* monoclinic AgBi2S3F in P21/m, no. 11, (010)-oriented surface, 5.9 Å thick film: DFT-PBEsol ionization energy 5.00 eV
* Zn2Ge3O8 in C2/m, (100) surface, 9.6 Å film: DFT-r2SCAN ionization energy 6.68 eV
* ZnGeO3 in Pnma, (100) surface, 10.1 Å film: DFT-r2SCAN ionization energy 6.92 eV
* Mg2SeTe in R3m, (11-20) surface, 15.3 Å film: DFT-r2SCAN ionization energy 5.97 eV
* monoclinic SrZrO3 in C2/c, no. 15, (001)-oriented surface, 11.1 Å thick film: DFT-r2SCAN ionization energy 5.40 eV
* monoclinic Mg2HfO4 in C2/m, no. 12, (100)-oriented surface, 5.3 Å thick film: mTASK ionization energy 6.03 eV
* orthorhombic In2AlNP2 in Imm2, no. 44, (010)-oriented surface, 7.9 Å thick film: HLE16 ionization energy 5.73 eV
* orthorhombic Rb2KOCl in Cmcm, no. 63, (100)-oriented surface, 8.2 Å thick film: HSE03 ionization energy 2.23 eV
* MoTe2 in P-6m2, sheet, 4 layers: DFT-PBEsol ionization energy 4.96 eV; vs measured: MoTe2 (P63/mmc): ionisation energy 4.9 eV ((0001) face, photoemission)
* cubic Rb2NaCrF6 in Fm-3m, no. 225, (110)-oriented surface, 8.9 Å thick film: DFT-r2SCAN ionization energy 5.31 eV
* rhombohedral InGa2BAs4 in R3m, no. 160, (11-20)-oriented surface, 3.9 Å thick film: r2SCAN+D3(BJ) ionization energy 5.53 eV
* hexagonal ordered Sc2CS0.5Se0.5 in P-6m2, no. 187, (11-20)-oriented surface, 8.6 Å thick film: DFT (LDA) ionization energy 4.50 eV
* LiSnBr3 in P21/m, (010) surface, 8.6 Å film: DFT-PBEsol ionization energy 6.14 eV
* rhombohedral ordered Cd0.4Zn0.6Se in R3m, no. 160, (11-20)-oriented surface, 4.1 Å thick film: DFT-r2SCAN ionization energy 6.06 eV
* trigonal Ba2SrS3 in P-3m1, no. 164, (10-10)-oriented surface, 7.6 Å thick film: SCAN ionization energy 4.97 eV
* Zn5S2Te3 in I-4m2, (100) surface, 6.2 Å film: DFT-r2SCAN ionization energy 5.34 eV
* Rb2O, (10-10) surface slab, approximately 14 Å thick, with K on the outermost Rb sites: DFT-HSE06 ionization energy 2.19 eV
* rhombohedral KAgF6 in R-3m, no. 166, (11-20)-oriented surface, 7.7 Å thick film: mBEEF ionization energy 10.46 eV
* Ba2AuN in R3m, (11-20) surface, 7.9 Å film: BEEF-vdW ionization energy 2.87 eV
* HfPtS3Se, sheet: DFT-HSE06 (remark: doubtful) ionization energy 6.65 eV
* BaSrCdAs2 in Cmc21, (100) surface, 6.7 Å film: DFT-PBEsol ionization energy 3.68 eV
* monoclinic AgH3NBr in P21/m, no. 11, (010)-oriented surface, 14.8 Å thick film: DFT-HSE06 ionization energy 6.04 eV
* Pb3Sn2SeTe4 in Imm2, (010) surface, 12.6 Å film: DFT-PBEsol ionization energy 4.30 eV
* rhombohedral ordered Cd0.6Zn0.4S0.4Se0.6 in R3m, no. 160, (11-20)-oriented surface, 6.1 Å thick film: DFT-PBEsol ionization energy 5.76 eV
* monoclinic Cu2HgIn2S5 in Cm, no. 8, (010)-oriented surface, 7.9 Å thick film: DFT-PBEsol ionization energy 5.12 eV
* Na2Tl3Br5 in C2/m, (110) surface, 8.4 Å film: GAM ionization energy 5.47 eV
* wurtzite-derived ZnTiN2, (010)-oriented surface, 9.7 Å thick film: DFT-HSE06 ionization energy 5.11 eV
* triclinic ScSeS in P-1, no. 2, (100)-oriented surface, 11.2 Å thick film: DFT-HSE06 ionization energy 5.05 eV
* chalcopyrite ZnSiSb2, (110)-oriented surface, 12.8 Å thick film: optB88-vdW ionization energy 4.74 eV
* monoclinic CaLaAgTe3 in P21/m, no. 11, (010)-oriented surface, 8.7 Å thick film: HSE12s ionization energy 5.29 eV
* Li2O in Pnma, (010) surface, 4.6 Å film: PBEsol+D3 ionization energy 3.84 eV
* tetragonal RaBe2P2 in I4/mmm, no. 139, (100)-oriented surface, 5.6 Å thick film: BEEF-vdW ionization energy 4.07 eV